{"formula": "dimerized Si(100)-(2×1) with one terminal Si-Cl bond per dimer atom", "case": "etch step (*Si)2(*SiCl)Si• + CH2F2(g) → (*Si)2(*SiCl)SiF + CH2F(g) (the dangling bond taking F from CH2F2), periodic slab with a lateral area of 1.18 nm²", "xc": "r2SCAN+rVV10", "change in surface-normal dipole per cell at the TS vs. the pre-reaction surface (outward positive) [e Å]": 0.38, "partial atomic charge (Hirshfeld) of the reacting Si in the transition structure [e]": 0.09, "partial atomic charge (Hirshfeld) of the reacting C in the transition structure [e]": 0.14, "partial atomic charge (Hirshfeld) of the reacting F in the transition structure [e]": -0.11, "Δμ per cell along the outward normal (final minus initial surface, any gaseous product removed) [e Å]": -0.07}